With r2SCAN meta-GGA, we obtain for trigonal CaGaTeO₆ [No. 163] a calculated energy gap of 0.00 eV.
With r²SCAN+U, we obtain for orthorhombic W₃O₈ [No. 55] a net magnetic moment μ of 0.00 μ_B/atom.